Crystal; Symmetry; System; Functional; Remark; Energy relative to the R3m structure [meV/atom]
4H-carborundum; P6_3mc, No. 186; input structure in space group P63mc; r2SCAN; doubtful: it includes the strain energy of another functional's geometry; 0.21